DFT results

Compound, Symmetry, Method, Result
Ba5Bi2AsO, Cmc21, r2SCAN+rVV10, plasma energy ħω_p 1.79 eV; rms Fermi velocity ⟨v_F²⟩^(1/2) 4.49 ×10⁵ m/s; λ × ρ_0 73.7 ×10⁻¹⁶ Ω m²; lowest free-carrier plasma energy 0.19 eV; largest principal plasma frequency 3.06 eV; ρ × λ (best axis) 25.7 ×10⁻¹⁶ Ω m²
YRhZn11, C2/m, r²SCAN, plasma energy ħω_p 4.38 eV; rms Fermi velocity ⟨v_F²⟩^(1/2) 5.81 ×10⁵ m/s; λ × ρ_0 16.3 ×10⁻¹⁶ Ω m²; lowest free-carrier plasma energy 4.02 eV; largest principal plasma frequency 4.82 eV; ρ × λ (best axis) 14.4 ×10⁻¹⁶ Ω m²
BaPtCuSb₂ (barium platinum copper antimonide), #129, r²SCAN, plasma energy ħω_p 3.86 eV; rms Fermi velocity ⟨v_F²⟩^(1/2) 6.41 ×10⁵ m/s; λ × ρ_0 22.4 ×10⁻¹⁶ Ω m²; lowest free-carrier plasma energy 2.38 eV; largest principal plasma frequency 4.41 eV; ρ × λ (best axis) 17.6 ×10⁻¹⁶ Ω m²
Hf2SbAs, R3m, r²SCAN, plasma energy ħω_p 0.95 eV; rms Fermi velocity ⟨v_F²⟩^(1/2) 3.58 ×10⁵ m/s; λ × ρ_0 208 ×10⁻¹⁶ Ω m²; lowest free-carrier plasma energy 0.67 eV; largest principal plasma frequency 1.06 eV; ρ × λ (best axis) 169 ×10⁻¹⁶ Ω m²
NpSn₂S₄ (neptunium tin sulfide), #65, r2SCAN+rVV10, plasma energy ħω_p 0.62 eV; rms Fermi velocity ⟨v_F²⟩^(1/2) 2.26 ×10⁵ m/s; λ × ρ_0 465 ×10⁻¹⁶ Ω m²; lowest free-carrier plasma energy 0.38 eV; largest principal plasma frequency 0.83 eV; ρ × λ (best axis) 314 ×10⁻¹⁶ Ω m²
NiAgZn₄ intermetallic, #12, r²SCAN, plasma energy ħω_p 7.02 eV; rms Fermi velocity ⟨v_F²⟩^(1/2) 9.67 ×10⁵ m/s; λ × ρ_0 9.91 ×10⁻¹⁶ Ω m²; lowest free-carrier plasma energy 6.45 eV; largest principal plasma frequency 7.54 eV; ρ × λ (best axis) 9.11 ×10⁻¹⁶ Ω m²
TiNbSb (titanium niobium antimonide), #139, r²SCAN, plasma energy ħω_p 2.58 eV; rms Fermi velocity ⟨v_F²⟩^(1/2) 2.91 ×10⁵ m/s; λ × ρ_0 23.2 ×10⁻¹⁶ Ω m²; lowest free-carrier plasma energy 1.72 eV; largest principal plasma frequency 2.92 eV; ρ × λ (best axis) 18.8 ×10⁻¹⁶ Ω m²
UIr₂Si₂ (uranium iridium silicide), #129, r²SCAN, plasma energy ħω_p 2.59 eV; rms Fermi velocity ⟨v_F²⟩^(1/2) 2.69 ×10⁵ m/s; λ × ρ_0 21.6 ×10⁻¹⁶ Ω m²; lowest free-carrier plasma energy 1.67 eV; largest principal plasma frequency 2.94 eV; ρ × λ (best axis) 17.7 ×10⁻¹⁶ Ω m²
La₂Pd₂Ga intermetallic, #12, r²SCAN, plasma energy ħω_p 2.84 eV; rms Fermi velocity ⟨v_F²⟩^(1/2) 3.00 ×10⁵ m/s; λ × ρ_0 20.2 ×10⁻¹⁶ Ω m²; lowest free-carrier plasma energy 2.17 eV; largest principal plasma frequency 3.44 eV; ρ × λ (best axis) 14.1 ×10⁻¹⁶ Ω m²
Ce₉YO₂₀ (cerium yttrium oxide), #2, r²SCAN, plasma energy ħω_p 1.16 eV; rms Fermi velocity ⟨v_F²⟩^(1/2) 1.07 ×10⁵ m/s; λ × ρ_0 41.0 ×10⁻¹⁶ Ω m²; lowest free-carrier plasma energy 1.10 eV; largest principal plasma frequency 1.24 eV; ρ × λ (best axis) 35.4 ×10⁻¹⁶ Ω m²
Mg4Pd2Ag, R-3m, r²SCAN, plasma energy ħω_p 6.26 eV; rms Fermi velocity ⟨v_F²⟩^(1/2) 8.73 ×10⁵ m/s; λ × ρ_0 11.4 ×10⁻¹⁶ Ω m²; lowest free-carrier plasma energy 5.95 eV; largest principal plasma frequency 6.41 eV; ρ × λ (best axis) 11.1 ×10⁻¹⁶ Ω m²
Ca₂InSn intermetallic, #225, r²SCAN, plasma energy ħω_p 5.96 eV; rms Fermi velocity ⟨v_F²⟩^(1/2) 8.72 ×10⁵ m/s; λ × ρ_0 12.4 ×10⁻¹⁶ Ω m²
La₂NiGe₃ (lanthanum nickel germanide), #69, r²SCAN, plasma energy ħω_p 2.61 eV; rms Fermi velocity ⟨v_F²⟩^(1/2) 3.35 ×10⁵ m/s; λ × ρ_0 25.0 ×10⁻¹⁶ Ω m²; lowest free-carrier plasma energy 2.40 eV; largest principal plasma frequency 2.80 eV; ρ × λ (best axis) 21.4 ×10⁻¹⁶ Ω m²
Ta2Rh5Ge, Pbam, r²SCAN, plasma energy ħω_p 2.60 eV; rms Fermi velocity ⟨v_F²⟩^(1/2) 2.35 ×10⁵ m/s; λ × ρ_0 19.1 ×10⁻¹⁶ Ω m²; lowest free-carrier plasma energy 2.44 eV; largest principal plasma frequency 2.69 eV; ρ × λ (best axis) 18.8 ×10⁻¹⁶ Ω m²
FeNi₂Pd₅ intermetallic, #55, r²SCAN, plasma energy ħω_p 4.83 eV; rms Fermi velocity ⟨v_F²⟩^(1/2) 4.49 ×10⁵ m/s; λ × ρ_0 13.0 ×10⁻¹⁶ Ω m²; lowest free-carrier plasma energy 4.40 eV; largest principal plasma frequency 5.37 eV; ρ × λ (best axis) 9.55 ×10⁻¹⁶ Ω m²
Ti₄ZnIn₃ intermetallic, #123, r²SCAN, plasma energy ħω_p 3.48 eV; rms Fermi velocity ⟨v_F²⟩^(1/2) 4.27 ×10⁵ m/s; λ × ρ_0 18.3 ×10⁻¹⁶ Ω m²; lowest free-carrier plasma energy 1.47 eV; largest principal plasma frequency 4.13 eV; ρ × λ (best axis) 12.9 ×10⁻¹⁶ Ω m²